DFT results

When CsAu3 (P-62m) is calculated with rev-vdW-DF2, the magnetization M is 0.00 μB/atom.
We ran r2SCAN+rVV10 on dicesium telluride (Cs₂Te) (Pnma) and found that its magnetization M is 0.00 μB/atom.